DFT results

* rock-salt GaTe in Fm-3m, cubic: DFT (r2SCAN) shear modulus G 24 GPa, E 62 GPa
* hexagonal Ni$_6$WTi in P-6m2, hexagonal: DFT (r2SCAN) shear modulus G 107 GPa, E 281 GPa
* hexagonal IrLi$_2$Si$_3$ in P6$_3$/mmc, hexagonal: DFT (r2SCAN) shear modulus G 77 GPa, E 192 GPa
* hexagonal Cd$_3$Hg in P6$_3$/mmc, hexagonal: r2SCAN+rVV10 shear modulus G 15 GPa, E 41 GPa